Calculations on Mg2Zn2S3Se(11-20) surface (P3m1, trigonal) (5.9-Å-thick slab) with PET-OMAD-S (machine-learned potential) yield a surface energy of 0.52 J/m2.
With DFT-PBEsol, we obtain for L12 NbRu3(111) surface (Pm-3m, cubic) (11.2-Å-thick slab) (remark: doubtful: it includes the strain energy of another functional's geometry) a surface energy of 2.59 J/m2.
Calculations on Ga2NAs(11-20) surface (P3m1, trigonal) (7.3-Å-thick slab) with RPBE (remark: doubtful: it includes the strain energy of another functional's geometry) yield a surface energy of -0.05 J/m2.
With PET-OMAD-S+D3(BJ) (machine-learned potential), we obtain for zinc germanium dinitride(010) surface (P2_1/c, monoclinic) (6.4-Å-thick slab) a surface energy of 1.71 J/m2.